Calculated properties

With r²SCAN+rVV10, we obtain for WSSe bilayer (SWSe/SeWS from the bottom) with AbA AbA registry (layers pressed together at 4 GPa, registry given from bottom to top, anions as capital letters) (remark: not checked against measurements) an energy (enthalpy) relative to AbA BcB stacking of 180.95 meV per unit cell and an interlayer spacing between the facing atomic planes of 3.487 Å. Calculations on the Mo(110)/w-Al<sub>0.67</sub>Sc<sub>0.33</sub>N(0001)/Mo(110) capacitor in short circuit (8 cation planes thick, ordered alloy with zigzag chains of the rarer cation, bcc Mo strained to fit the film, abrupt single-domain model, polarized from bottom to top, with one N vacancy in the layer of cation plane 2 from the bottom, one per 83 Å², neutral cell, planes counted from the interface that the polarization points away from) with r²SCAN+rVV10 (remark: not checked against measurements) yield an out-of-plane polar cation-anion offset in cation plane 7 of 0.52 Å and an out-of-plane polar cation-anion offset in cation plane 8 of 0.55 Å. Calculations on a Hf-on-Si substitution in tetragonal WSi<sub>2</sub> (space group I4/mmm) with PBEsol on r²SCAN geometries (remark: not checked against measurements; may not be converged with the cell's size) yield a solution energy (against bulk Hf and bulk Si) of 2.17 eV. Calculations on Mg on Sc's site next to Zr on Sc's site in cubic Sc2O3 (space group Ia-3) (in its lowest form at each charge) with DD-r²SCAN (remark: the pair may not be bound; not checked against measurements) yield a relaxation volume (charge -2, Fermi level at the valence band top) of 5.3 Å³, a relaxation volume (charge -2, Fermi level at the conduction band bottom) of 2.7 Å³, a slope of the formation energy with tensile biaxial strain in the (001) plane (charge -2, Fermi level at the valence band top, minimum over orientations) of -73 meV/%, a slope of the formation energy with tensile biaxial strain in the (001) plane (charge -2, Fermi level at the valence band top, maximum over orientations) of -68 meV/%, a slope of the formation energy with tensile strain under uniaxial stress along [110] (charge -2, Fermi level at the valence band top, minimum over orientations) of -45 meV/% and a slope of the formation energy with tensile strain under uniaxial stress along [110] (charge -2, Fermi level at the valence band top, maximum over orientations) of -8 meV/%. With PBEsol on HSE06 geometries, we obtain for a complex of a N-on-O substitution and a N-on-O substitution in rutile SnO<sub>2</sub> (charge 0, spin 1, about C2h symmetry, nucleus: Sn with 6 O at 2.04 to 2.07 Å, 4.71 Å from the atom with the most spin, mean of 2 alike) (remark: the isotropic part lacks core polarization) an isotropic ¹¹⁹Sn hyperfine coupling a of 17.1 MHz and an axial ¹¹⁹Sn hyperfine coupling b (A∥ = a + 2b) of 0.28 MHz. With RPBE//rev-vdW-DF2, we obtain for the reaction MoCp2Cl2* → Mo(cyclo[CCHCHCHCH])CpCl2* + H* on Mo(110) precovered with 9.1 CO per nm² (cell cross-section 1.75 nm^2) (remark: an adsorbed state may be short-lived; the reactant is unbound in this method, so this means little) an activation barrier from the adsorbed reactant of 1.71 eV. With DFT-r2SCAN, we obtain for bulk BAs (F-43m) in which Sn substitutes for 3.12% of the B (N_Sn = 1.1×10²¹ cm⁻³) (neutral dopants in a periodic supercell, undoped r2SCAN lattice parameters, without SOC) (remark: the same calculation in HSE06 missed its lab check) a computed change in the band gap (undoped host with as many electrons in jellium) of -0.010 eV, an optical effective mass (undoped host with as many electrons in jellium) of 0.372 m_e and a unscreened plasma energy (undoped host with as many electrons in jellium) of 2.06 eV. Calculations on a slab model of the antipolar orthorhombic Pbca Hf<sub>0.5</sub>Zr<sub>0.5</sub>O<sub>2</sub> (100) surface (free-standing, 6 cation layers) (Miller indices referred to a 10.0 × 5.2 × 5.1 Å cell, alternating Hf and Zr planes, 3 H<sub>2</sub>O adsorbed per 27 Å² cell on each surface) with r²SCAN+rVV10 (remark: not checked against measurements; some molecules are loosely bound and turn easily; sensitive to the arrangement of H; the k-mesh can miss a band edge) yield an electron affinity (from the bulk band edge, mean of both faces) of 2.03 eV.